Calculated properties

Crystal	System	Functional	Remark	Thermodynamic threshold energy at 0 K [eV]
gas-phase dissociative ionization e⁻ + CuH(acac) → CuH + acac⁺ (rearranged) + 2 e⁻	acac: acetylacetonato	ωB97M-V//ωB97X-D3(BJ)	not checked against measurements	10.80
gas-phase ion-pair dissociation e⁻ + GeBrI₃ → GeI₃⁺ + Br⁻ + e⁻	-	ωB97M-V//ωB97X-D3(BJ)	not checked against measurements	7.27
reaction Co(CO)₃(g) + e⁻ → Co(CO)₂⁻(g) + CO(g)	-	r2SCAN-D4//ωB97X-D3(BJ)	not checked against measurements; a ground state's spin is unsure	0.71
the gas-phase dissociative ionization e⁻ + AlH(NH2) → Al(NH2) + H⁺ + 2 e⁻	-	ωB97M-V//ωB97X-D3(BJ)	not checked against measurements	15.05
dissociative electron ionisation of an isolated SiF₂ClBr molecule giving neutral SiF₂Br, Cl⁺ and 2 outgoing electrons	-	B2GP-PLYP-D3(BJ)//ωB97X-D3(BJ)	not checked against measurements	17.66
gas-phase dissociative ionization e⁻ + ZrEtCl2 → ZrCl2 + C2H5⁺ + 2 e⁻	-	r2SCAN-D4//ωB97X-D3(BJ)	not checked against measurements	11.13
gas-phase dissociative ionization e⁻ + IrCp(CO)(OH2) → IrCp(OH2) + CO⁺ + 2 e⁻	-	ωB97M-V//ωB97X-D3(BJ)	not checked against measurements; a ground state's spin is unsure	16.91
gas-phase dissociative ionization e⁻ + TaF5(NHMe2) → TaF5⁺ + HNMe2 + 2 e⁻	-	B2GP-PLYP-D3(BJ)//ωB97X-D3(BJ)	not checked against measurements	14.98
electron-impact dissociative attachment of C₂H₅Br gas forming C₂H₅ and Br⁻	parent molecule: bromoethane	CCSD(T)//ωB97X-D3(BJ)	not checked against measurements	-0.32
gas-phase dissociative electron attachment e⁻ + HfCp(NMe2)2 → Hf(NMe2)2 + Cp⁻	-	B2GP-PLYP-D3(BJ)//ωB97X-D3(BJ)	not checked against measurements	2.48
dissociative ionization of gaseous NbCl₅(NH₃) by electron impact to give NbCl₅ + NH₃⁺ + 2 e⁻	-	B2GP-PLYP-D3(BJ)//ωB97X-D3(BJ)	not checked against measurements	11.15
ZnF₂-loss channel in gas-phase electron ionization of (ZnF₂)2 yielding ZnF₂⁺ and 2 electrons	-	PBE0-D3(BJ)//ωB97X-D3(BJ)	not checked against measurements	14.43